Simulation summary

The etch step (*O)3SiF + SF4(g) → (*O)2SiF2 + *OSF3 (SF4 breaking the Si-O back bond) on a-SiO2 surface with OH coverage of 4.1 nm⁻² (cleavage of the 1.60 Å bond of the Si initially coordinated by F at 1.58 Å and O at 1.60, 1.61 and 1.63 Å, cell area 1.45 nm²) was studied in r2SCAN+rVV10 (remark: not checked against measurements; one patch of a glass that a learned potential made; one site of one small amorphous model; the reference surface relaxed to a lower form; the surface is metastable, as it has a lower form), where its reactant adsorption energy (negative if bound) equals -0.55 eV and its reaction energy ΔEr (product relative to isolated reactants) equals 0.16 eV. Within ωB97M-V//r2SCAN+rVV10, the reaction O-H* + Hf(NEtMe)4 → O-Hf(NEtMe)3* + HNEtMe (first ligand exchange) on hydroxylated m-HfO2(001) with 7.6 bridging OH groups per nm² (1.06 nm² surface cell) (remark: not checked against measurements; crowded by its periodic images) is found to have an adsorption energy before reaction (negative if bound) of -2.67 eV. Within ωB97M-V//r2SCAN+rVV10, the reaction SiCl4(g) + H* → SiCl3* + HCl(g) (exchange with a surface group; the two bonds swap partners) at a surface Si atom at a step's edge on H/Si(001)-(2×1) with unrebonded SB-type steps (4.73 nm² surface cell) (remark: not checked against measurements) is found to have an adsorption energy before reaction (negative if bound) of -0.38 eV, a reaction energy from separated reactants to separated products of 0.79 eV, a reaction energy excluding product desorption (separated reactants to adsorbed products) of 0.58 eV and an energy needed to release the adsorbed product into the gas phase of 0.21 eV. The reaction SiH4(g) + Cl* → H* + SiH3Cl(g) (exchange with a surface group; the two bonds swap partners) at a surface Si atom on Cl-passivated Si(001)-(2×1) with one C atom immediately below the reaction site (2.36 nm² surface cell) was studied in ωB97M-V//r2SCAN+rVV10 (remark: not checked against measurements), where its adsorption energy before reaction (negative if bound) equals -0.17 eV, its reaction energy from separated reactants to separated products equals -0.04 eV, its reaction energy excluding product desorption (separated reactants to adsorbed products) equals -0.29 eV and its energy needed to release the adsorbed product into the gas phase equals 0.25 eV.